First-principles data

We ran HISS on K6Ag2IBr3 [C2] and found that its bulk modulus is 11 GPa.
We ran GAM on Li2MgGeSe4 [I-4] and found that its mean electronic relative permittivity is 5.017, its long-wavelength refractive index (mean over directions) is 2.240 and its birefringence (extraordinary less ordinary index) is 0.083.
We ran DFT (PBEsol) on fluorite-type PtSn2 and found that its resistivity at 300 K is 11.9 μΩ cm.
When the Y-La-In-Sn compound YLaInSn [No. 216] is calculated with DFT-LDA, the density of states within about 0.2 eV of the Fermi level is 0.857 states/eV per atom and the mean Fermi velocity is 4.038 10⁵ m/s.
When strontium titanium platinum oxide (Sr2TiPtO6) [No. 87] is calculated with SCAN+rVV10 (remark: doubtful), the electron effective mass is 0.40 m_e.
When the Hf-Pt-Ni-Cu compound HfPtNiCu [No. 47] is calculated with mBEEF, the density of states within about 0.2 eV of the Fermi level is 0.682 states/eV per atom and the mean Fermi velocity is 3.280 10⁵ m/s.
When CuZn2AlTe4 [I-42m] is calculated with DFT (PBEsol), the elastic constant C13 is 43.26 GPa, the elastic constant C33 is 75.13 GPa, the elastic constant C44 is 33.47 GPa, the Poisson's ratio (Hill average) is 0.299, the longitudinal speed of sound in a polycrystal is 3.961 km/s and the transverse speed of sound in a polycrystal is 2.119 km/s.
We ran HISS on scandium silicide (Sc2Si) [No. 164] and found that its calculated band gap is 0.00 eV.
When AuC2N3 [No. 63] (+2.4% (001) biaxial strain) is calculated with HSE06+D3, the lattice constant a is 3.636 Å, the lattice constant b is 6.324 Å, the lattice constant c is 16.56 Å, the density is 4.588 g/cm³, the mean distance to the nearest neighbour is 1.312 Å and the shortest distance from Au to its first shell of neighbours is 1.952 Å.
When the Mn-Pd-Ni compound Mn4Pd3Ni [No. 123] is calculated with HISS, the density of states within about 0.2 eV of the Fermi level is 0.233 states/eV per atom, the spin polarisation near the Fermi level is -5.86 % and the largest spin moment on one atom is 4.542 μB.
When ordered AlP0.5As0.25Sb0.25 [No. 160] is calculated with TASK, the electron effective mass is 0.33 m_e.
When HHgOF [No. 62] is calculated with rMGGAC, the hole mass (harmonic mean over directions) is 1.485 m_e.
We ran DFT (PBEsol) on LiLa2CuO2S2 [P-4m2] (-1.6% biaxial strain in the (100) plane) and found that its volume is 16.1 Å³/atom.
We ran DFT (r2SCAN) on ordered Ga0.75Al0.25P0.5Sb0.5 [No. 156] and found that its formation energy is -0.28 eV/atom.
We ran PET-OMat-S (machine-learned potential) on ordered PdAl0.5Ga0.5 [No. 123] and found that its shear modulus (Hill average) is 38.14 GPa, its Young's modulus (Hill average) is 104.8 GPa, its elastic constant C11 is 204.5 GPa, its elastic constant C12 is 85.25 GPa, its elastic constant C13 is 125.6 GPa and its elastic constant C33 is 165.7 GPa.
When barium magnesium germanide (Ba2Mg3Ge) [No. 166] is calculated with DFT-LDA, the formation energy is -0.31 eV/atom.